DFT results

HSE03 run on CuBiS2 (Pnma) finished: calculated smallest direct gap = 1.217 eV; vs experiment: band gap 1.65 eV
revTPSS run on SbBr3 (P63) finished: calculated smallest direct gap = 3.114 eV
LDA+U run on cubic STO (Pm-3m) finished: calculated smallest direct gap = 2.546 eV; vs experiment: smallest direct gap 3.75 eV (cubic perovskite)
PW91 run on NbKSe2 (P6_3/mmc), ε_biax = -2% in the (0001) plane finished: calculated smallest direct gap = 1.268 eV
r2SCAN run on SbAlSe2Te (R3m), at the lattice parameters of SbGaSe2Te finished: calculated smallest direct gap = 0.549 eV
HSE06+D3(BJ)-ATM run on Ti4LaCa2NaO12 (P-42m), ε_biax = -0.8% in the (100) plane finished: calculated smallest direct gap = 3.357 eV
PBE+D3 run on GeSiN2O (Cm), under uniaxial strain of -3% in the [100] direction finished: calculated smallest direct gap = 3.447 eV
PBE+SOC run on AlInSb2 (R3m), under an applied pressure of 2 GPa finished: calculated smallest direct gap = 0.185 eV
GW (G₀W₀@PBE) run on Al2SeS (P-6m2), +2.4% biaxial strain in the (0001) plane finished: calculated smallest direct gap = 3.016 eV
BLYP+D3 run on Zn3CdSe2Te2 (Pm), ε_biax = -2.4% in the (001) plane finished: calculated smallest direct gap = 0.606 eV
PBEsol run on Sn3Zn2O8 (C2/m), under an applied pressure of 3 GPa finished: calculated smallest direct gap = 1.466 eV
SCAN run on AlGaNP (Cm) finished: calculated smallest direct gap = 0.457 eV
LDA+U run on GeSiO4 (Cmmm), at the lattice parameters of SnSiO4 finished: calculated smallest direct gap = 1.401 eV
GFN1-xTB (tight binding) run on 21R-silicon carbide, ε_biax = +0.8% in the (10-10) plane finished: calculated smallest direct gap = 2.953 eV; vs experiment: unstrained SiC (cubic, F-43m): smallest direct gap 6.0 eV (300 K)
PBE run on CsLi6BiO6 (R-3m) finished: calculated smallest direct gap = 1.483 eV
LDA run on BiSbS3 (R3m) finished: calculated smallest direct gap = 0.269 eV
PBE+D3(BJ) run on Mg2Ca2Li2O5 (P-3m1), at the lattice parameters of Li2Sr2Mg2O5 finished: calculated smallest direct gap = 3.826 eV
PBE0 run on B6N5P (P-6m2), under an applied pressure of 4 GPa finished: calculated smallest direct gap = 0.874 eV
SCAN run on Ge2Si (C2/m), ε_biax = +1% in the (001) plane finished: calculated smallest direct gap = 1.159 eV
r2SCAN run on AlScY2N4 (R-3m), ε_biax = +1.5% in the (10-10) plane finished: calculated smallest direct gap = 1.681 eV
PBE0@PBE run on AlGaN2 (R3m), under uniaxial strain of -1.5% in the [11-20] direction finished: calculated smallest direct gap = 4.646 eV
PBE run on InGaPSb (P3m1), at 1.5 GPa (remark: doubtful: the gap is so narrow that the bands may be crossed or inverted) finished: calculated smallest direct gap = 0.065 eV
PBE0 run on Ti2HfBa3O9 (Cmmm) finished: calculated smallest direct gap = 4.415 eV
AM05 run on YAlO3 (yttrium orthoaluminate) (Imma) finished: calculated smallest direct gap = 4.301 eV